Computed values

Within DFT (PBEsol), Ge1 Pd3 Si2 Y3 [P-62m, #189] is found to have a volume per atom of 18 A^3/atom. the (110) Cu2 Mg3 Rh1 surface [P4/mmm, #123] (d_slab = 8.9 Å) was studied in HISS, where its computed band-gap energy equals 0.0 eV. Al at the In position (Al_In) in Au5 In1 [R32, #155] (site fraction 1/4) was studied in DFT (PBEsol) (remark: doubtful), where its DOS within ~0.4 eV of EF equals 0.338 states/eV per atom. As1 In1 was studied in r2SCANh, where its computed largest energy gap near the Fermi level equals 0.627 eV and its computed ε(lowest unoccupied) − ε(highest occupied) equals 0.627 eV. As measured, it has a band gap of 0.36 eV (zinc blende). A neutral Hf-on-Al antisite (Hf_Al) (site 2 of 4) in Al8 Hf1 Sc3 [Cm, #8] (relative to the pure elements, supercell of 36 atoms) was studied in hybrid DFT (HSE06) (remark: doubtful: it includes the strain energy of another functional's geometry), where its defect formation enthalpy ΔHf equals 1.9 eV. A neutral vacancy on the O sublattice (V_O) in O6 Sb1 Sr2 Tl1 [R-3, #148] (relative to the pure elements, supercell of 30 atoms) was studied in DFT-LDA (remark: doubtful: it includes the strain energy of another functional's geometry), where its defect formation enthalpy ΔHf equals 3.0 eV. Within hybrid DFT (HSE06), a neutral W-on-Ni antisite (W_Ni) in Mo1 Ni1 Ru1 W1 [Pmmm, #47] (relative to the pure elements, supercell of 32 atoms) (remark: doubtful: it includes the strain energy of another functional's geometry) is found to have a defect formation enthalpy ΔHf of 1.8 eV. Within DFT (r2SCAN), Bi1 O2 Sb1 Sr2 Te3 [Cm, #8] is found to have a formation energy per atom of -1.5 eV atom⁻¹. A neutral native Ba interstitial (Ba_i) in Ba2 La1 O6 Ru1 [P-1, #2] (simulation box of 30 atoms) was studied in HISS (remark: not the ground state), where its net spin magnetic moment per cell equals 7 μ_B. the (110) Cu4 Ga1 Y5 surface [P4/mmm, #123] (d_slab = 9.7 Å) was studied in DFT-LDA, where its workfunction equals 3.6 eV. TaMo3W2Al2 [I4mm] was studied in DFT (r2SCAN), where its DOS within ~0.4 eV of EF equals 0.838 states/eV per atom, its Hill shear modulus equals 68.55 GPa, its Young's modulus E in the Hill approximation equals 186.3 GPa, its enthalpy of mixing ΔH_mix from the P4/mmm end members Ta2WAl and Mo2WAl equals 25.62 meV/atom, its Poisson's ratio (Voigt–Reuss–Hill average) equals 0.359 and its longitudinal sound velocity vl (polycrystalline) equals 5.164 km/s. Within TM, Al substituting for Pt in PtIn2 [Fm-3m] (1 in 8) is found to have a DOS within ~0.4 eV of EF of 0.376 states/eV per atom. Within DFT (r2SCAN), Cu at the Sn position (Cu_Sn) in A15 Ta3Sn (site fraction 1/8) is found to have a DOS within ~0.4 eV of EF of 1.007 states/eV per atom. P at the As position (P_As) in As1 C2 In1 Ta4 [P-6m2, #187] (site fraction 1/4) was studied in DFT (r2SCAN), where its a-axis lattice constant equals 3.245 Å, its cell length c equals 13.00 Å, its ⟨d⟩ from the doped site to its 6 NNs equals 2.580 Å and its relative change in mean atomic volume equals -0.522 %. As at the S position (As_S) (site 2 of 2) in Cd1 Hg3 S2 Te2 [R3m, #160] (x_As = 12.5%) was studied in hybrid DFT (HSE06), where its computed ε(lowest unoccupied) − ε(highest occupied) equals 0.000 eV. Cd4Au4In3Sn [P-43m] was studied in PET-OMat-S (machine-learned potential), where its compression modulus equals 60 GPa.